At the PET-OMat-S+D3(BJ) (machine-learned potential) level, monoclinic Sr2Sc2Ag2TeSe5 (space group Cm) shows an aggregate shear-wave velocity VS of 2.173 km s⁻¹ and a Debye temperature (elastic) of 250.0 K. According to r2SCAN, triclinic Cr3W3Os2S8 (space group P1) has an aggregate shear-wave velocity VS of 2.904 km s⁻¹ and a Debye temperature (elastic) of 390.4 K. According to PET-OMat-S (machine-learned potential), orthorhombic Sc2Mn2FeCo3C2 (space group Fmmm) has an aggregate shear-wave velocity VS of 3.610 km s⁻¹ and a Debye temperature (elastic) of 533.3 K. According to PET-OMat-S (machine-learned potential), tetragonal NiPd5Fe2 (space group I4/mmm) has an aggregate shear-wave velocity VS of 2.625 km s⁻¹ and a Debye temperature (elastic) of 360.8 K. At the PBEsol level, rhombohedral Cs2RbAg3As2 (space group R-3m) shows an aggregate shear-wave velocity VS of 1.082 km s⁻¹ and a Debye temperature (elastic) of 115.2 K. According to SevenNet-0 (machine-learned potential), Zr3Ni4BiAsSb2 (space group I222) has an aggregate shear-wave velocity VS of 2.341 km s⁻¹ and a Debye temperature (elastic) of 286.9 K. According to PET-OMat-S (machine-learned potential), orthorhombic CdHg4Se3STe (space group C2221) has an aggregate shear-wave velocity VS of 1.386 km s⁻¹ and a Debye temperature (elastic) of 147.7 K. According to PBEsol, Cd2Zn3SSe4 (space group C2) has an aggregate shear-wave velocity VS of 2.077 km s⁻¹ and a Debye temperature (elastic) of 241.2 K.